Simulation summary

K3Mg2Ti2F13 (I4/mmm)
functional: r2SCAN+U
total magnetic moment per atom: 0.00 Bohr magnetons per atom

Na2Co2O5 (Ccc2)
functional: DFT (r2SCAN)
total magnetic moment per atom: 0.00 Bohr magnetons per atom

FeSnSe2 (P-3m1)
functional: DFT (PBE)
total magnetic moment per atom: 0.00 Bohr magnetons per atom

Cs3FeO3 (P-62m)
functional: DFT (r2SCAN)
total magnetic moment per atom: 0.00 Bohr magnetons per atom

LuHfTaO6 (Pna2_1)
functional: DFT (r2SCAN)
total magnetic moment per atom: 0.00 Bohr magnetons per atom

CsFeO2 (I-42d)
functional: PBE0
total magnetic moment per atom: 0.00 Bohr magnetons per atom

KLi2FeF6 (I4mm)
functional: r2SCAN+U
total magnetic moment per atom: 0.00 Bohr magnetons per atom

Nb3Co3Be2P (P-6)
functional: DFT (r2SCAN)
total magnetic moment per atom: 0.00 Bohr magnetons per atom

arsenopyrite (iron arsenic sulfide)
functional: DFT (r2SCAN)
total magnetic moment per atom: 0.00 Bohr magnetons per atom

Li2RhGa2 (R-3m)
functional: DFT (r2SCAN)
total magnetic moment per atom: 0.00 Bohr magnetons per atom

AgBr (silver bromide) (P3m1)
functional: hybrid DFT (HSE06)
total magnetic moment per atom: 0.00 Bohr magnetons per atom

Na2Ta3W6H11 (Imm2)
functional: DFT (r2SCAN)
total magnetic moment per atom: 0.00 Bohr magnetons per atom